Calculated properties

## CaNd63 (space group Fm-3m, cubic)
r²SCAN results
mass per unit volume: 6.66 g/cm³
E_hull (compound itself excluded from the hull): 16 meV per atom
density of states at the Fermi level: 1.33 per eV per atom

## TaV2O (space group Cmcm, orthorhombic), spin polarization neglected
r²SCAN results
mass per unit volume: 10.30 g/cm³
cohesive energy: 5.65 eV/atom
density of states at the Fermi level: 0.69 per eV per atom

## Hf7Rh3 (space group P6_3mc, hexagonal)
r²SCAN results
mass per unit volume: 12.83 g/cm³
E_hull (compound itself excluded from the hull): 51 meV per atom
cohesive energy: 6.66 eV/atom
density of states at the Fermi level: 0.94 per eV per atom

## IrSbSe4 (space group C2/m, monoclinic)
r2SCAN+rVV10 results
mass per unit volume: 7.08 g/cm³
E_hull (compound itself excluded from the hull): 151 meV per atom
cohesive energy: 3.74 eV/atom
density of states at the Fermi level: 0.36 per eV per atom

## BaCuScS3 (space group Cmcm, orthorhombic)
r²SCAN results
mass per unit volume: 4.43 g/cm³
E_hull (compound itself excluded from the hull): -67 meV per atom
cohesive energy: 5.03 eV/atom

## bcc Fe (space group Im-3m)
r²SCAN results
mass per unit volume: 7.88 g/cm³
E_hull (compound itself excluded from the hull): 0 meV per atom
cohesive energy: 4.66 eV/atom
density of states at the Fermi level: 0.73 per eV per atom
lab value: density = 7.87 g/cm³ (α), cohesive energy = 99.3 kcal/mol (298 K)

## Cu2BeSiTe4 (space group I-4)
r2SCAN+rVV10 results
mass per unit volume: 5.66 g/cm³
E_hull (compound itself excluded from the hull): 7 meV per atom
cohesive energy: 3.55 eV/atom

## tetragonal lanthanum fluoride selenide
r²SCAN results
mass per unit volume: 6.36 g/cm³
E_hull (compound itself excluded from the hull): 8 meV per atom
cohesive energy: 5.78 eV/atom

## Li3Nb6O11 (space group P-3m1, trigonal)
r²SCAN results
mass per unit volume: 5.38 g/cm³
E_hull (compound itself excluded from the hull): 121 meV per atom
cohesive energy: 6.24 eV/atom
density of states at the Fermi level: 0.04 per eV per atom

## D023 MnPd3 (space group I4/mmm, tetragonal)
r²SCAN results
mass per unit volume: 10.44 g/cm³
E_hull (compound itself excluded from the hull): -4 meV per atom
cohesive energy: 4.24 eV/atom
density of states at the Fermi level: 0.77 per eV per atom

## La4Sn5Si2 (space group P2/m)
r²SCAN results
mass per unit volume: 6.48 g/cm³
E_hull (compound itself excluded from the hull): 27 meV per atom
cohesive energy: 4.51 eV/atom
density of states at the Fermi level: 0.37 per eV per atom

## Zr3Ga (space group P42/n)
r²SCAN results
mass per unit volume: 6.67 g/cm³
E_hull (compound itself excluded from the hull): 32 meV per atom
cohesive energy: 5.34 eV/atom
density of states at the Fermi level: 1.07 per eV per atom